Simulation summary

InBAl4N6 in P3m1; PET-MAD-S 1.6 (machine-learned potential); lowest zone-centre optic mode frequency (negative when imaginary): 75.74 cm-1
monoclinic titanium manganese silicide TiMnSi₂ in P2₁; PET-OMat-S (machine-learned potential); lowest zone-centre optic mode frequency (negative when imaginary): 135.2 cm-1
rhombohedral TiSiC₂ in R3m, (0001) plane strained biaxially by +1%; r²SCAN; lowest zone-centre optic mode frequency (negative when imaginary): 185.2 cm-1; average high-frequency dielectric constant: 11.52; static refractive index n(0) averaged over directions: 3.393
rhombohedral lithium vanadium niobium oxide Li₂VNbO₆ in R3; PET-MAD-S 1.6 (machine-learned potential); lowest zone-centre optic mode frequency (negative when imaginary): 172.5 cm-1
SnSi5 in P3m1; GFN1-xTB (tight binding); lowest zone-centre optic mode frequency (negative when imaginary): 51.84 cm-1
rhombohedral ordered InTe₀.₁₂₅S₀.₁₂₅Se₀.₇₅ in R3m, (0001) plane strained biaxially by -2%; PBE+D3(BJ); lowest zone-centre optic mode frequency (negative when imaginary): 37.92 cm-1
orthorhombic tantalum silicide TaSi in Cmmm; MACE-MPA-0 (machine-learned potential); lowest zone-centre optic mode frequency (negative when imaginary): -81.87 cm-1
Pt2ZnSn in F-43m, at 8 GPa; PET-OMAD-S (machine-learned potential); lowest zone-centre optic mode frequency (negative when imaginary): 112.6 cm-1
tetragonal strontium molybdenum manganese oxide Sr₂MoMnO₆ in P4/mmm; PET-OMat-S (machine-learned potential); lowest zone-centre optic mode frequency (negative when imaginary): 75.55 cm-1
hexagonal ordered W₀.₅Mo₀.₅Se₂ in P6̄m2, (0001) plane strained biaxially by +1.5%; GFN1-xTB (tight binding); lowest zone-centre optic mode frequency (negative when imaginary): 18.54 cm-1
Mg4Se3S in Pm-3m, +2.4% shear strain between [001] and [110]; GGA-PBE; lowest zone-centre optic mode frequency (negative when imaginary): 79.53 cm-1; average high-frequency dielectric constant: 6.251; static refractive index n(0) averaged over directions: 2.500
tetragonal yttrium scandium nitride YScN₂ in P4/mmm, uniaxial [110] strain of -1%; SevenNet-0 (machine-learned potential); lowest zone-centre optic mode frequency (negative when imaginary): 170.2 cm-1
tetragonal ordered Hf₀.₂₅Ti₀.₂₅Zr₀.₅O₂ in I4̄2m, (110) plane strained biaxially by +1.5%; GGA-PBE; lowest zone-centre optic mode frequency (negative when imaginary): 77.03 cm-1; average high-frequency dielectric constant: 5.558; static refractive index n(0) averaged over directions: 2.357
tetragonal barium selenide BaSe₃ in P4̄2₁m; GGA-PBEsol; lowest zone-centre optic mode frequency (negative when imaginary): 59.13 cm-1
w-BN, +2% biaxial strain in (101̄0), no Poisson relaxation; GGA-PBEsol; lowest zone-centre optic mode frequency (negative when imaginary): 463.1 cm-1
HfTaSiO6 in Imm2; SevenNet-0 (machine-learned potential); lowest zone-centre optic mode frequency (negative when imaginary): -380.0 cm-1
beta-InSe in P63/mmc, at 0.5 GPa; PBE+D4; lowest zone-centre optic mode frequency (negative when imaginary): 15.32 cm-1
tetragonal iridium nickel silicide IrNiSi₄ in P4/mmm; LDA; lowest zone-centre optic mode frequency (negative when imaginary): 130.6 cm-1
trigonal lutetium yttrium scandium oxide Lu₂YSc₃O₉ in P3m1; MACE-MPA-0 (machine-learned potential); lowest zone-centre optic mode frequency (negative when imaginary): 57.88 cm-1
cadmium selenide CdSe, two-dimensional (2D) nanosheet; PET-OMAD-S (machine-learned potential); lowest zone-centre optic mode frequency (negative when imaginary): 23.86 cm-1
RbMgBO3 in P63/mmc; GGA-PBEsol; lowest zone-centre optic mode frequency (negative when imaginary): 85.68 cm-1; average high-frequency dielectric constant: 3.056; static refractive index n(0) averaged over directions: 1.748; Δn (ne − no): -0.060
rock-salt ZrN in Fm-3m, -2.4% uniaxial strain along [110]; r²SCAN; lowest zone-centre optic mode frequency (negative when imaginary): 479.7 cm-1
Au2P in Fd-3m; PET-OMat-S (machine-learned potential); lowest zone-centre optic mode frequency (negative when imaginary): -194.7 cm-1
tetragonal europium barium titanium oxide EuBaTi₂O₆ in P4/mmm; MACE-MPA-0 (machine-learned potential); lowest zone-centre optic mode frequency (negative when imaginary): -96.12 cm-1